First-principles data

Crystal; System; Theory; Remark; Result
4H-SiC(0001), with one OH on each top Si atom; ordered monolayer of the aminosilane C10H17NSi (O-H* + R-SiMe2(NMe2) → O-SiMe2R* + HNMe2, R = phenyl), 3.05 molecules/nm², 2 per cell; rev-vdW-DF2; "this kind of calculation missed its lab check; on the hexagonally stacked one of this polytype's two terraces; such changes were mostly too negative; the uncoated slab has two close forms, which differ in work function"; work function shift ΔΦ on coating (vacuum-level step, excluding band bending) -0.36 eV
ZnO (zinc(II) oxide); nearest-neighbor Li_{i}–Cu_{Zn} pair, charge +1, spin 1/2, about C1 symmetry, nucleus: Zn with 4 O at 1.90 to 2.03 Å and 1 Li at 2.42 Å, 3.49 Å from the atom with the most spin; PBEsol on HSE06 geometries; the isotropic part lacks core polarization; "isotropic hyperfine coupling constant of ⁶⁷Zn -3.73 MHz; b(⁶⁷Zn) (hyperfine convention A∥ = a + 2b) -0.41 MHz"
γ-InSe (R3m) with 3.12 at.% of the In sublattice occupied by Ge (5.3×10^20 cm^-3); no SOC, bulk layered, periodic neutral dopants at the undoped r2SCAN+rVV10 lattice constants, 3m site beside 3 Se and 1 In, upper half of the layer in z; r²SCAN on r²SCAN+rVV10 geometries; "not checked against measurements; another form is close in energy, and other methods may prefer it; its carriers are neither clearly free nor bound"; "CB group velocity divided by that of the pristine host, corrected for supercell folding and taken at the level one electron per impurity atom would reach 0.94; unfolded conduction band (CB) weight at the Fermi level for an electron density equal to the dopant density 94 %; fraction of conduction-band weight on germanium at the level one electron per dopant would fill to 2.5 %; site-projected conduction-band weight (replaced atom, before doping, at the level reached with one electron per dopant) 1.3 %"
amorphous indium zinc oxide with an atomic In:Zn ratio of 2:1; "O atom (bonded to 2 In and 1 Zn; to 2 In and 2 Zn without the defect; 3.11 Å from the defect) at an O vacancy (charge +2; the missing O was bonded to 3 In; nearest metals In at 2.3 Å, In at 2.3 Å, In at 2.4 Å, Zn at 3.1 Å and In at 3.6 Å)"; r2SCAN meta-GGA; "such values missed their lab check; a learned potential made the glass"; "¹⁷O C_Q 3.64 MHz; asymmetry parameter of the nuclear quadrupole interaction 0.79"